Simulation summary

Within HSE06@PBE, ordered Si0.5Ge0.5O2 (space group Cmmm, No. 65) ([001] axis strained uniaxially by +1.5%) is found to have a calculated smallest valence-to-conduction band gap at the same k-point of 4.457 eV.
3C-CSi (space group F-43m, No. 216) (under biaxial strain of -2% in the (111) plane) was studied in r²SCAN, where its calculated band-gap energy equals 1.6 eV. As measured, unstrained CSi (cubic, F-43m) has a band gap of 2.39 eV (300 K).
fcc Pt (biaxially strained by -1.5% in the (001) plane, cell otherwise fixed) was studied in GGA-PBEsol, where its N(E) within ~0.2 eV of EF equals 1.803 states/eV per atom and its average vF equals 4.239 10⁵ m/s.
Within r²SCAN, orthorhombic N2SiZn (uniaxial [100] strain of +1.5%, laterally clamped) is found to have a mean nearest-neighbour (NN) spacing of 1.820 Å, a shortest N nearest-neighbour distance of 1.740 Å and a distance from nitrogen to the furthest atom in its first coordination sphere of 1.761 Å.
C16 NiZr2 (space group I4/mcm, No. 140) (under biaxial strain of +3% in the (001) plane) was studied in r²SCAN, where its N(E) within ~0.2 eV of EF equals 1.065 states/eV per atom, its E_strained − E_unstrained equals 19.34 meV per atom and its mean biaxial stress (tension positive) equals 5.473 GPa.
Co2NiPd (space group P21/m, No. 11) (under biaxial strain of -1% in the (100) plane) was studied in PET-OMat-S (machine-learned potential), where its cell volume per atom equals 12 Å^3/atom.
ordered CdSe0.75Te0.25 (space group P3m1, No. 156) was studied in mBJ, where its calculated band-gap energy equals 1.3 eV.
Within GGA-PBEsol, CoMn2NiSb2 (space group R3m, No. 160) (at 6 GPa) is found to have a N(E) within ~0.2 eV of EF of 0.332 states/eV per atom, an electron spin polarization in an energy window around EF of 99.65 % and a largest local spin magnetic moment μ_spin of 3.326 μ_B.
Within rVV10, AlBN2 (space group P-3m1) is found to have a me* of 0.88 m_0.
Within HSE, CsCl-type CoSi is found to have a largest local spin magnetic moment μ_spin of 1.016 μ_B.
ordered W0.5Mo0.5N (space group P3m1, No. 156) (under biaxial strain of +1% in the (0001) plane) was studied in GGA-PBE, where its calculated band-gap energy equals 0.0 eV.
CuInGeS4 (space group I-4) (+2.4% biaxial strain in the (001) plane) was studied in GGA-PBEsol, where its me* equals 0.18 m_0.